First-principles data

At the GGA-PBEsol level, polar orthorhombic ZrO2 with C substituting for 3.12% of the cations (zero pressure, one Zr31CO64 SQS) (remark: not checked against measurements) shows a one third of the trace of the optical dielectric tensor of 5.42.